Calculated properties

The reaction O-H* + Ru(EtCp)2 → O-Ru(EtCp)* + EtCpH (Ru(EtCp)2 = bis(ethylcyclopentadienyl)ruthenium) at a full inhibitor layer of hexamethyldisilazane (bound by SiMe3(NHSiMe3) + H* → SiC3H9* + SiC3H11N; 2.8 per nm²) on a-SiO2 with a surface OH coverage of 4.1 per nm² (in-plane cell area 1.45 nm²) was studied in ωB97M-V//r²SCAN+rVV10 (remark: not checked against measurements; from a constrained structure, not a true saddle; one patch of a glass that a learned potential made; the slab has a lower form), where its ΔE‡ relative to the separated reactants equals 5.08 eV and its ΔE‡ (from the adsorbed state) equals 5.83 eV.
Within r²SCAN+rVV10, the reaction [C6H17N2Si]* + Hf(NEtMe)4 → NEtMe* + [C6H17N2Si]Hf(NEtMe)3* (Hf(NEtMe)4 = tetrakis(ethylmethylamido)hafnium) at a full inhibitor layer of bis(dimethylamino)dimethylsilane (bound by SiMe2(NMe2)2 → SiC6H17N2* + ½ H2; 1.9 per nm²) on clean Ru(0001) (in-plane cell area 1.57 nm²) (remark: not checked against measurements; from a constrained structure, not a true saddle) is found to have a ΔE‡ relative to the separated reactants of 2.39 eV and a ΔE‡ (from the adsorbed state) of 3.22 eV.
Within r²SCAN+rVV10, the reaction HfCl4 → HfCl4* (between the inhibitors) at a full inhibitor layer of butyl(dimethylamino)dimethylsilane (bound by SiMe2(nBu)(NMe2) → SiC8H20N* + ½ H2; 2.0 per nm²), less one molecule per cell, on clean W(110) (in-plane cell area 1.48 nm²) (remark: not checked against measurements; the top may be a constrained point on the way into the layer) is found to have a ΔE‡ relative to the separated reactants of -0.55 eV and a ΔE‡ (from the adsorbed state) of 0.04 eV.
Within r²SCAN on r²SCAN+rVV10 geometries, the reaction Si-H + H2 → Si-H + H2 of one molecule with one Si-H bond in H12Si108 model of a-Si:H with 10% H (at a 1.5 Å bond chosen as representative, where the Si under attack has one H neighbor at 1.50 Å and three Si at 2.33, 2.35 and 2.48 Å, and the leaving H is bound to 1 Si) (remark: barely checked against measurements; a learned potential made the glass; other bonds change too; some cells of the glass have a lower form; probably about 0.2 eV too low, to judge by coupled cluster on molecules) is found to have an E(TS) − E(free molecule) − E(empty glass) of 2.49 eV.
The reaction N-H* + Ru(EtCp)(dmpd) → N-Ru(EtCp)* + Hdmpd (Ru(EtCp)(dmpd) = (2,4-dimethylpentadienyl)(ethylcyclopentadienyl)ruthenium) at a full inhibitor layer of acetic acid (bound by AcOH + NH2* → C2H3O2* + NH3; 4.3 per nm²) on a-Si3N4 surface bearing 4.3 NH2 groups and 4.3 NH groups per nm² (in-plane cell area 1.16 nm²) was studied in HSE06-D3(BJ)//r²SCAN+rVV10 (remark: not checked against measurements; from a constrained structure, not a true saddle; its edge-sharing tetrahedra may be unusually reactive; one patch of a glass that a learned potential made; the slab has a lower form), where its ΔE‡ relative to the separated reactants equals 2.21 eV, its ΔE‡ (from the adsorbed state) equals 3.21 eV and its inhibitor-induced shift in transition-state energy (inhibited minus uninhibited surface, each at its best site) equals 1.97 eV.
Within rev-vdW-DF2//r²SCAN+rVV10, the reaction [C2H5S2]* + MoO2Cl2 → Cl* + [C2H5S2]MoO2Cl at a full inhibitor layer of 1,2-ethanedithiol (bound by ethanedithiol + OH* → C2H5S2* + H2O; 2.7 per nm²) on a-Al2O3 with a surface OH coverage of 7.2 per nm² (in-plane cell area 1.11 nm²) (remark: not checked against measurements; an unconfirmed saddle; one patch of a glass that a learned potential made; the slab has a lower form) is found to have a ΔE‡ relative to the separated reactants of -0.45 eV and a ΔE‡ (from the adsorbed state) of 0.45 eV.
The reaction [C4H9S]* + Hf(NEtMe)4 → NEtMe* + [C4H9S]Hf(NEtMe)3* (Hf(NEtMe)4 = tetrakis(ethylmethylamido)hafnium) at a full inhibitor layer of butanethiol (bound by BuSH → C4H9S* + ½ H2; 6.1 per nm²), less one molecule per cell, on bare Cu(111) (1.48 nm² cell) was studied in r²SCAN+rVV10 (remark: not checked against measurements; a higher saddle may lie on the way; a surface atom is drawn up, over an unknown barrier; an inhibitor lifts off the surface, over an unknown barrier; an unconfirmed saddle), where its ΔE‡ relative to the separated reactants equals 2.17 eV and its ΔE‡ (from the adsorbed state) equals 2.85 eV.
Within r²SCAN+rVV10, the reaction [C6H17N2Si]* + Mo(CO)6 → [C6H17N2Si]Mo(CO)5* + CO at a full inhibitor layer of bis(dimethylamino)dimethylsilane (bound by SiMe2(NMe2)2 → SiC6H17N2* + ½ H2; 2.0 per nm²) on clean Mo(110) (in-plane cell area 1.54 nm²) (remark: not checked against measurements; an unconfirmed saddle; other bonds change too) is found to have a ΔE‡ relative to the separated reactants of 1.56 eV and a ΔE‡ (from the adsorbed state) of 2.08 eV.
Within rev-vdW-DF2//r²SCAN+rVV10, the reaction MoCl5 → MoCl4* + Cl* at a full inhibitor layer of bis(dimethylamino)dimethylsilane (bound by SiMe2(NMe2)2 + H* → SiC4H12N* + C2H7N; 1.7 per nm²) on amorphous HfO2 with 6.7 OH per nm² (1.19 nm² cell) (remark: not checked against measurements; a higher saddle may lie on the way; an unconfirmed saddle; one patch of a glass that a learned potential made) is found to have a ΔE‡ relative to the separated reactants of -0.12 eV, a ΔE‡ (from the adsorbed state) of 0.46 eV and an inhibitor-induced shift in transition-state energy (inhibited minus uninhibited surface, each at its best site) of 2.04 eV.
Within r²SCAN+rVV10, the reaction CoCp2 → C10H9Co* + H* (by C-H scission; CoCp2 = bis(cyclopentadienyl)cobalt) at a full inhibitor layer of aniline (bound by aniline → C6H6N* + ½ H2; 2.0 per nm²) on clean Co(0001) (in-plane cell area 1.47 nm²) (remark: not checked against measurements; an unconfirmed saddle; the inhibitors move aside, over an unknown barrier) is found to have a ΔE‡ relative to the separated reactants of 0.27 eV, a ΔE‡ (from the adsorbed state) of 1.00 eV and an inhibitor-induced shift in transition-state energy (inhibited minus uninhibited surface, each at its best site) of 1.27 eV.